Computed values

crystal	space group	system	method	shortest C-Ti distance [Å]	shortest C-N distance [Å]
Ti2N	P42/mnm	interstitial C, another low site, C takes a site of N and pushes that atom out, C next to 6 Ti and 1 N, host N displaced off the lattice sites, 0.13 Å from the nearest ideal N site	DFT (r2SCAN)	2.05	2.59